Calculated properties

Crystal  Symmetry  Case  Method  Remark  Result
wurtzite ZnO  P63mc  Ga on Zn's site next to Na on Zn's site, in its lowest form at each charge  DFT-HSE06  not checked against measurements  change in defect formation energy at -1.5% volumetric strain under hydrostatic deformation, charge state 0 59 meV; change in defect formation energy at +1.5% volumetric strain under hydrostatic deformation, charge state 0 -61 meV; formation enthalpy change of the defect in charge state 0 with -2% equibiaxial strain in the (001) plane 111 meV; formation enthalpy change of the defect in charge state 0 with +2% equibiaxial strain in the (001) plane -133 meV; strain-induced shift in formation energy for the lowest-energy defect orientation, uniaxial stress along [100], -1% strain, q = 0 12 meV; strain-induced shift in formation energy for the lowest-energy defect orientation, uniaxial stress along [100], +1% strain, q = 0 -25 meV
anatase TiO2 (I41/amd) doped with Hf on 3.12% of the Ti sites (9.1×10²⁰ cm⁻³)  -  periodic array of neutral dopants, at the undoped r2SCAN lattice, no spin-orbit coupling  LAK on r2SCAN geometries  not checked against measurements  computed undoped host band gap 2.745 eV; computed gap between occupied and unoccupied bands of the doped supercell at the sampled k-points 2.772 eV